DFT results

C2 Ge1 Sn3 [No. 186], biaxial ε$_{∥}$ = +1.5%, (11$\bar{2}$0) plane
functional: PET-OMAD-S (machine-learned potential)
energy relative to the unstrained structure: 3.802 meV/atom
average in-plane stress (σ$_{xx}$ + σ$_{yy}$)/2 (tensile > 0): 2.073 GPa

Hf1 O4 Ti1 [No. 125], biaxial ε$_{∥}$ = -1.6%, (001) plane
functional: SevenNet-0 (machine-learned potential)
energy relative to the unstrained structure: 7.105 meV/atom
average in-plane stress (σ$_{xx}$ + σ$_{yy}$)/2 (tensile > 0): -6.931 GPa

S6 Sn3 Te2 Zr1 [No. 8], biaxial ε$_{∥}$ = +2.4%, (001) plane
functional: PET-OMAD-S (machine-learned potential)
energy relative to the unstrained structure: 5.102 meV/atom
average in-plane stress (σ$_{xx}$ + σ$_{yy}$)/2 (tensile > 0): 1.275 GPa

S1 Te1 Ti1, 2D slab, under an in-plane biaxial strain of +1%
functional: PBEsol
energy relative to the unstrained structure: 1.601 meV/atom
average in-plane stress (tensile positive): 0.688 N/m

La2 Pt1 Si6 [No. 38], biaxial ε$_{∥}$ = -2.4%, (001) plane
functional: PET-OMat-S (machine-learned potential)
energy relative to the unstrained structure: 12.37 meV/atom
average in-plane stress (σ$_{xx}$ + σ$_{yy}$)/2 (tensile > 0): -4.158 GPa

Ruddlesden-Popper Sr2SnO4 [I4/mmm], +1.2% biaxial strain in the (100) plane
functional: SevenNet-0 (machine-learned potential)
energy relative to the unstrained structure: 3.427 meV/atom
average in-plane stress (σ$_{xx}$ + σ$_{yy}$)/2 (tensile > 0): 2.916 GPa

Zn5S4Se [R3m], -1% uniaxial strain along [0001]
functional: PET-OMat-S (machine-learned potential)
energy relative to the unstrained structure: 0.770 meV/atom
tension-positive uniaxial stress: -1.156 GPa

Al2 Mg3 N4 [No. 15], [001] axis strained uniaxially by +1.5%
functional: PBE+D3(BJ)
energy relative to the unstrained structure: 0.974 meV/atom
tension-positive uniaxial stress: 2.041 GPa